DFT results

We ran GGA-PBE on monoclinic In2Al2GaN5 (space group C2, no. 5) and found that its harmonic mean of the directional hole effective masses is 0.442 m0.